Calculated properties

1. LiErS2 (R-3m), (11-20) surface, 3.9 Å film: hybrid DFT (HSE06) computed band gap 4.05 eV
2. ZnRhMg (Pm): hybrid DFT (HSE06) computed band gap 0.00 eV
3. Tl5BiSe4 (C2/m), (010) surface, 8.6 Å film: hybrid DFT (HSE06) computed band gap 1.56 eV
4. Ba2CdB2O6 (C2/m): HSE03 computed band gap 4.72 eV
5. Rb4BeP2, (11-20) film, about 9 Å thick (on the ordered crystal's own axes), with Sn for the outermost Be: hybrid DFT (HSE06) computed band gap 0.59 eV
6. Al8In(001) slab (I4/mmm), 6.0-Å-thick slab: TASK computed band gap 0.00 eV
7. IrYGe(110) slab (Pnma), 5.4-Å-thick slab: hybrid DFT (HSE06) computed band gap 0.00 eV
8. AlCuAg(010) slab (P21/m), 8.8-Å-thick slab: DFT (r2SCAN) computed band gap 0.00 eV
9. Sr3Al2Si2 (Immm), (010) surface, 4.8 Å film: hybrid DFT (HSE06) computed band gap 0.00 eV
10. Sc3GeS2, (001)-oriented film, approximately 11 Å thick, {110} in cubic notation: HSE12s computed band gap 0.00 eV
11. In2Ti4C(001) slab (I41/amd), 19.1-Å-thick slab: HSE12s computed band gap 0.00 eV
12. La2AgSi, (010) film, about 9 Å thick (on the ordered crystal's own axes), with Li for the outermost Ag: hybrid DFT (HSE06) computed band gap 0.00 eV
13. ordered Ba0.75Sr0.25O2 (Immm): hybrid DFT (HSE06) computed band gap 3.92 eV
14. Cd2OS (Pmmn): hybrid DFT (HSE06) computed band gap 1.16 eV
15. Rh4Pt (I4/m): hybrid DFT (HSE06) computed band gap 0.00 eV
16. Zn2AgPd8 (Immm): hybrid DFT (HSE06) computed band gap 0.00 eV